| Formula | System | Method | Remark | Result |
|---|---|---|---|---|
| gaseous AsCl2(OiPr) | name: dichloro(isopropoxy)arsine | B2GP-PLYP-D3(BJ)//ωB97X-D3(BJ) | not checked against measurements | ionisation energy (vertical) 10.45 eV; adiabatic electron affinity (AEA) 1.32 eV; VDE of the anion 3.37 eV |
| gaseous Zr(tBu)(OMe)3 | name: (tert-butyl)trimethoxozirconium | B2GP-PLYP-D3(BJ)//ωB97X-D3(BJ) | not checked against measurements | ionisation energy (vertical) 7.53 eV; adiabatic ionization energy (AIE) 6.76 eV |
| gaseous Sc(OH)(OEt)2 | name: diethoxo(hydroxo)scandium | ωB97M-V//ωB97X-D3(BJ) | not checked against measurements | ionisation energy (vertical) 9.59 eV; adiabatic ionization energy (AIE) 8.81 eV; adiabatic electron affinity (AEA) 0.18 eV; VDE of the anion 0.47 eV |
| gaseous PCl2(OSiMe3) | name: dichloro(trimethylsiloxy)phosphine | CCSD(T)//ωB97X-D3(BJ) | not checked against measurements | ionisation energy (vertical) 9.83 eV; adiabatic ionization energy (AIE) 8.88 eV; adiabatic electron affinity (AEA) 0.90 eV; VDE of the anion 3.15 eV |
| gaseous SeMe(tBu) | name: (tert-butyl)(methyl)selenium | CCSD(T)//ωB97X-D3(BJ) | - | ionisation energy (vertical) 8.11 eV |
| gaseous SnMe2(OMe)2 | name: dimethoxodimethyltin | CCSD(T)//ωB97X-D3(BJ) | not checked against measurements | ionisation energy (vertical) 9.68 eV; adiabatic ionization energy (AIE) 8.88 eV; adiabatic electron affinity (AEA) 0.12 eV; VDE of the anion 1.89 eV |
| gaseous ScH(iPr)2 | name: hydridodiisopropylscandium | ωB97M-V//ωB97X-D3(BJ) | not checked against measurements | ionisation energy (vertical) 7.70 eV; adiabatic ionization energy (AIE) 7.01 eV; EA_ad (rearranged anion structure) 0.37 eV; E(neutral) − E(anion) at the rearranged anion geometry 0.73 eV |
| gaseous NbF5(thf) | name: pentafluoro(tetrahydrofuran)niobium | B2GP-PLYP-D3(BJ)//ωB97X-D3(BJ) | not checked against measurements | ionisation energy (vertical) 11.30 eV; adiabatic IP (cation fragments into a weakly bound complex) 10.23 eV; vertical electron affinity EA_v 0.42 eV; adiabatic electron affinity (AEA) 1.27 eV; VDE of the anion 2.04 eV |
| gaseous GaCl2(NiPr2) | name: dichloro(diisopropylamido)gallium | PBE0-D3(BJ)//ωB97X-D3(BJ) | - | ionisation energy (vertical) 8.24 eV |
| gaseous MgPh2 | name: diphenylmagnesium | B2GP-PLYP-D3(BJ)//ωB97X-D3(BJ) | not checked against measurements | ionisation energy (vertical) 8.48 eV; adiabatic ionization energy (AIE) 7.85 eV; adiabatic electron affinity (AEA) 0.56 eV; VDE of the anion 1.15 eV |
| gaseous FeH(CO)3 | name: tricarbonylhydridoiron | CCSD(T)//ωB97X-D3(BJ) | not checked against measurements | ionisation energy (vertical) 8.14 eV; vertical electron affinity EA_v 1.14 eV |
| gaseous Ge(GeH3)Cl3 | name: trichloro(germyl)germane | CCSD(T)//ωB97X-D3(BJ) | - | ionisation energy (vertical) 10.68 eV |